| compound | symmetry | case | functional | remark | result |
|---|---|---|---|---|---|
| Zr3Sn (1 1 1) | No. 221 | 10.2 Å thin film | hybrid DFT (HSE06) | - | density of states N(E) averaged over approximately EF ± 0.2 eV 0.870 states/eV per atom |
| chalcopyrite silver thioaluminate | - | Ru substituting for Al, substituted fraction x = 1/10 | r2SCAN+D3(BJ)-ATM | - | total spin magnetic moment of the cell 1 μB; largest atomic spin magnetic moment 0.620 μB |
| PbSnSTe | No. 12 | - | N12 | doubtful: the cell's symmetry or starting geometry may have kept it from a lower structure | average volume per atom 28.7 Å3/atom |
| Hf3ZrC2Te2 | No. 156 | neutral interstitial N atom, 32 atoms per supercell | r2SCAN-L | - | density of states N(E) averaged over approximately EF ± 0.4 eV 0.263 states/eV per atom |